First-principles data

With optB88-vdW, we obtain for Ag2AsPN4 in I-4 an electron effective mass of 0.27 electron masses.
With PBEsol, we obtain for GdSnO in P4/nmm a volume of 20.2 Å³ per atom.
Calculations on Rb4TeSeS4 in Cm with PBEsol yield an elastic Debye temperature of 182.2 K.
With HSE12, we obtain for Sr2CuO3 (distrontium copper trioxide) in Immm (remark: without LO-TO splitting) a highest zone-center phonon of 523 cm⁻¹.
With HSE06, we obtain for CdCN2 (cadmium carbodiimide) in I-4m2 a calculated smallest direct gap of 4.376 eV.
Calculations on In3AlP3Sb in R3m (using the In3AlAs3Sb cell parameters) with AM05 yield a calculated band gap of 0.00 eV.
Calculations on TaNb2Au6 in R-3m with LDA yield a density of states within about 0.4 eV of the Fermi level of 0.342 states/eV per atom, a shear modulus (Hill average) of 80.54 GPa, a Young's modulus (Hill average) of 215.8 GPa, a highest zone-centre vibration of the computed cell of 205.9 cm⁻¹, an energy of mixing from NbAu2 and TaAu2 in the P6/mmm structure of -0.595 meV/atom and a Poisson's ratio (Hill average) of 0.340.
With TASK, we obtain for CaLaAgS3 in P21/m (remark: doubtful) a hole mass (harmonic mean over directions) of 1.345 m_e.
Calculations on V4Au2CN in P-3m1 with PBEsol yield a lowest optical phonon at the zone centre (negative if imaginary) of 61.97 cm⁻¹, a resistivity from phonons at 300 K (in the basal plane) of 21.15 μΩ cm, a resistivity from phonons at 300 K (along c) of 18.48 μΩ cm, an electron-phonon coupling constant λ of 0.291 and an electrons' mean free path at 300 K of 6.535 nm.
Calculations on MoAs2 (molybdenum diarsenide) in C2/m (ε_[001] = +4.5%, uniaxial) with r2SCAN+D3(BJ) yield a calculated band gap of 0.00 eV. Experiment gives unstrained MoAs2 (C2/m) a band gap of 0 eV (a metal, no gap).
Calculations on Sb2S2Se in R-3m (at p = 3 GPa) with LDA yield a lowest optical phonon at the zone centre (negative if imaginary) of 69.09 cm⁻¹.
With PBEsol, we obtain for Y3Fe2Zn in P4/mmm (remark: doubtful: it relaxed to a cell whose proportions differ from the given one's by over 8%) a volume of 19.7 Å³ per atom.
Calculations on ZnSiN2 (zinc silicon nitride) in R-3m (ε_[0001] = +1%, uniaxial) with r2SCAN yield a lattice constant a of 2.817 Å, a lattice constant c of 15.06 Å, a density of 5.846 g/cm³, a mean distance to the nearest neighbour of 1.990 Å, a shortest distance from Zn to its first shell of neighbours of 2.211 Å and a longest distance from Zn to its first shell of neighbours of 2.211 Å.
With rVV10, we obtain for TiP2O6F2 in P-3 a formation energy of -2.66 eV per atom.
Calculations on rhombohedral BiAlO3 in R3c with HSE06 (remark: doubtful: it includes the strain energy of another functional's geometry) yield a formation energy of -2.13 eV per atom.
With r2SCAN+SOC, we obtain for TaWRu in Amm2 a formation energy of -0.08 eV per atom.
With PBEsol+D3, we obtain for Cd5S4Se in R3m a volume of 24.9 Å³ per atom.
Calculations on SrAgBi in P63/mmc with MACE-MPA-0+D3(BJ) (machine-learned potential) yield a formation energy of -0.62 eV per atom.
Calculations on ZrNb2Mn in Immm with HSE06 (remark: without LO-TO splitting) yield a highest zone-center phonon of 246 cm⁻¹.
With PBEsol, we obtain for Ca2BiTaO6 in R-3 an electron effective mass of 0.82 electron masses.
Calculations on ZrNbSb in I4/mmm ((100) plane strained biaxially by +2%) with OFR2 yield a density of states within about 0.2 eV of the Fermi level of 0.586 states/eV per atom, an energy relative to the unstrained cell of 6.851 meV/atom and a mean in-plane stress, positive in tension of 2.495 GPa.
Calculations on Cu2Bi2O2SSe in P4mm with MACE-MPA-0+D3(BJ) (machine-learned potential) (remark: without LO-TO splitting) yield a highest zone-center phonon of 416 cm⁻¹.
Calculations on Ru3Pd3Ge2Si in Amm2 with OFR2 yield a volume of 14.3 Å³ per atom.
Calculations on GaAl2BN4 in I-42m (at p = 3 GPa) with PBEsol yield a static dielectric constant of 9.4.
Calculations on L21 MnCo2Al with PBEsol yield a magnetic moment of 1.00 μB per atom. As measured, MnCo2Al (Fm-3m) has a saturation moment per atom of 1 μB.
Calculations on MgCd2SeSTe in Cm with LDA yield a volume of 27.6 Å³ per atom.
Calculations on MgGaN in P4/nmm with HSE06 yield a calculated band gap of 0.00 eV.
With OFR2, we obtain for Fe2GaB2 in P2/m a density of states within about 0.4 eV of the Fermi level of 0.339 states/eV per atom, a spin polarisation near the Fermi level of -2.01 % and a largest spin moment on one atom of 1.431 μB.
With r2SCAN, we obtain for SrSnO3 (strontium tin oxide) in Cmcm (ε_[100] = -0.8%, uniaxial) (remark: without LO-TO splitting) a highest zone-center phonon of 681 cm⁻¹.
With HSE06, we obtain for ZrCo2P2 in P-3m1 (ε_[11-20] = +2%, uniaxial) a calculated band gap of 0.00 eV.
Calculations on TaCo2Al in Fm-3m (-1.5% biaxial strain in the (001) plane) with r2SCAN+rVV10 yield a volume of 12.7 Å³ per atom.
With r2SCAN+D3(BJ), we obtain for Ti3S3Se2Te in R3 (ε_[0001] = +1.2%, uniaxial) (remark: without LO-TO splitting) a highest zone-center phonon of 363 cm⁻¹.